Simulation summary

r2SCAN+rVV10 run on Im-3m Ta(110) on P63/mmc BaAgP(11-20), fit 2 finished: shortest distance across = 2.52 Å, interface dipole = 2.17 eV
r2SCAN+rVV10 run on Fm-3m HoTe (100)/I-4 ZnIn2Te4 (100) finished: shortest distance across = 3.05 Å, interface dipole = -1.41 eV
r2SCAN+rVV10 run on Fm-3m YSe (100)/I-42d SiO2 (001), lattice match 2 finished: shortest distance across = 2.07 Å
r2SCAN+rVV10 run on P4/mmm MnGa (001)/Pnma LaScO3 (001), lattice match 2 finished: shortest distance across = 1.93 Å
r2SCAN+rVV10 run on I4/mcm Cr5B3 (001)/R-3m Bi2Te3 (0001) finished: shortest distance across = 2.54 Å, interface dipole = 0.0376 eV
r2SCAN+rVV10 run on Fm-3m LaH2(111) on P-1 In4Sn3O12(001) finished: shortest distance across = 1.91 Å, interface dipole = -2.10 eV
r2SCAN+rVV10 run on Fm-3m Al (111)/Immm K2PtS2 (001) finished: shortest distance across = 3.48 Å, interface dipole = 1.99 eV
r2SCAN+rVV10 run on Cmcm NiB (110)/I-42m Zr3GeO8 (103) finished: shortest distance across = 1.36 Å, interface dipole = -0.227 eV